## amorphous In-Ga-Zn oxide (In:Ga:Zn = 1:3:2), O atom (bonded to 1 In, 1 Ga and 1 Zn at 1.84 to 2.16 Å), defect-free, quenched sample 2
r2SCAN meta-GGA results
remark: such values missed their lab check; a learned potential made the glass
¹⁷O quadrupole coupling C_Q (eQV_zz/h): 5.28 MHz
electric field gradient asymmetry parameter: 0.46

## monoclinic Ga2O3, pair made of a Ge atom occupying a Ga lattice site and a vacant Ga site, charge 0, spin 1, on the Ga site with 4 O at a mean 1.84 Å and the Ga site with 4 O at a mean 1.84 Å, about C2h symmetry, nucleus: Ge with 6 O at 1.90 to 1.93 Å, part of the defect, 3.72 Å from the atom with the most spin
r2SCAN on HSE06 geometries results
remark: the isotropic part lacks core polarization
⁷³Ge isotropic HF parameter a: 0.58 MHz
uniaxial part (A∥ − A_iso)/2 of the Ge-73 hyperfine tensor: -0.06 MHz

## TiAl in P4/mmm, C migration by the interstitial mechanism
RPBE on rescaled r2SCAN geometries results
remark: not checked against measurements; run without spin, though r2SCAN would give the crystal moments; reaching this path from the most stable site may cost more
energy barrier to diffusion parallel to the (001) plane uncorrected for zero-point vibrations: 2.34 eV
Em in the (001) plane (incl. r2SCAN ZPE): 2.30 eV

## Ru(0001)-(2×2)-O (0.25 ML, hcp sites) after adsorption of 7.9 Cl/nm², removal of one surface atom as RuOCl4(g), cell area 1.01 nm²
rev-vdW-DF2//r2SCAN+rVV10 results
remark: not checked against measurements; an upper bound
removal energy of the most easily removed site found, with surface species providing any ligands: 7.47 eV

## otherwise clean 2×2 adatom reconstruction of Si(111), reaction CH3* + H* → CH4(g) (recombinative desorption) at an adatom and the nearest rest atom (Si-CH3 and Ge-H), surface supercell of 1.54 nm²
r2SCAN+rVV10 results
transition-state interatomic distance of the C–H bond made in the reaction: 2.09 angstrom
d(Si–C) at the TS (bond cleaved): 3.97 angstrom
d(Ge–H) at the TS (bond cleaved): 1.56 angstrom
lower bound on ν‡ (imaginary mode, absolute value): 111 cm-1

## N-terminated (10-11) surface of epsilon-phase TaN containing one Si-on-Ta point defect at a depth of 0.6 Å
r2SCAN+rVV10 on rescaled rev-vdW-DF2 geometries results
remark: the same calculation in rev-vdW-DF2 missed its lab check on pure metals; reference state: metastable, as a structure with a displaced host atom lies lower
energy of the impurity at this site relative to the same kind of site 3.7 Å deep (negative means more stable here): -3.36 eV

## CH3N(CH3)CH2CHNCH3 adsorbed on Ni/Si-terminated NiSi(111)
r2SCAN+rVV10//rev-vdW-DF2 results
remark: the same calculation in rev-vdW-DF2 missed its lab check
binding energy to the surface (negative if bound): -3.11 eV
formation energy relative to CH4(g), NH3(g) and H2(g): 3.66 eV

## gaseous BCl2(NMe3)⁻, singlet, in loosely held pieces, anion of: dichloro(trimethylamine)boron
ωB97X-D3(BJ) results
zero-point vibrational energy: 3.389 eV

## In-Ga-Zn oxide (amorphous, 3:1:2 metal atomic ratio), O atom (bonded to 3 In and 1 Zn at 2.01 to 2.34 Å), pristine, quenched model 1
LAK on r2SCAN geometries results
remark: such values missed their lab check; a learned potential made the glass
¹⁷O quadrupole coupling C_Q (eQV_zz/h): 2.80 MHz

## reaction MoCp2* → Mo(cyclo[CCHCHCHCH])(Cp)* + H* on Mo(321)
r2SCAN+rVV10//rev-vdW-DF2 results
remark: the same calculation in rev-vdW-DF2 missed its lab check
activation energy (Ea) relative to the adsorbed reactant state: 0.56 eV

## amorphous phosphosilicate with a 1:8 phosphorus-to-silicon atom ratio (represented by Si32P4O74), one HCl molecule, single-cell bottleneck in a ring containing 9 silicon, 1 phosphorus and 10 oxygen atoms, center-to-nearest-atom distance 2.23 Å in the pristine glass, closest approach 2.14 Å between H and O
r2SCAN on r2SCAN+rVV10 geometries results
remark: not checked against measurements; the glass is a bond-switching model; for the intact gas, which may also react with the glass
activation energy of permeability (peak of the lowest-barrier path across the glass, gas-phase reference): 1.26 eV
diffusion activation energy ED (maximum along the most favourable pathway through the glass, measured from the most stable site): 1.36 eV

## InGaZnO4 in the amorphous state, Zn atom (neighbours O at 1.90, 1.91 and 2.03 Å; H at 1.80 Å; nearest metal Ga at 3.07 Å; 1.8 Å from the defect) at an O vacancy holding one H (charge +1; as H on metal; the missing O was bonded to 1 In, 1 Ga and 1 Zn; nearest metals Zn at 1.9 Å, Ga at 2.0 Å, In at 2.2 Å, Ga at 2.6 Å and Ga at 2.9 Å)
LAK ΔSCF on r2SCAN geometries results
remark: not checked against measurements; a learned potential made the glass; without the cell's charged background, about 0.2 eV higher per unit of positive charge
Zn 2p binding energy relative to the average for zinc in the defect-free film: 0.22 eV

## MoP in #187, free-standing 1.21 nm diameter [2-1-10] nanowire, Mo13P13 per period, 26 atoms in total
RPBE on rescaled r2SCAN geometries results
remark: functionals differ widely on its moments
N(EF): 0.904 states/(eV atom)

## pseudomorphic Re overlayer on Hf(0001)
rev-vdW-DF2 results
remark: the same calculation in r2SCAN+rVV10 missed its lab check on wetting
energy per atom to add ML 1, referenced to strain-free bulk metal (negative if wetting): 1.19 eV
energy cost per atom of growing monolayer 2 from strain-free bulk metal: 0.64 eV
energy cost per atom of growing monolayer 3 from strain-free bulk metal: 0.69 eV
surface energy change Δγ at 1 ML, with the film metal referenced to its bulk: 2.17 J/m^2
monolayer binding energy per adatom, relative to atoms in vacuum, for the first ML (> 0 if bound): 6.90 eV
E_buried − E_overlayer per film atom, for the first monolayer under the top substrate layer: -0.88 eV

## Os adatom on the Al-terminated (100) surface of CsCl-type OsAl, bulk-truncated surface, most stable termination
PBEsol + transition-state theory with r2SCAN vibrations results
remark: the same calculation in r2SCAN missed its lab check on pure metals' adatoms
log10 of the defect diffusivity in cm²/s at 300 °C: -15.5
log10 of the surface mass-transport diffusivity δD (cm³/s) at 100 °C, stoichiometric crystal: -58.8
log10 of the surface mass-transport diffusivity δD (cm³/s) at 300 °C, stoichiometric crystal: -40.9
log10 of the surface mass-transport diffusivity δD (cm³/s) at 400 °C, stoichiometric crystal: -36.0

## reaction between neutral C6H6O2 and the [VO2(H2O)4]⁺ cation in water that yields [VO(C6H5O2)(OH)(H2O)2]⁺ and releases 2 H2O, ligand, in any protonation state: catecholate
ωB97M-V/C-PCM//B3LYP-D4 with no outer waters results
remark: not checked against measurements, and ωB97M-V/SMD's mean absolute error on binding constants is 8.1 log units
log K at 25 °C: 0.9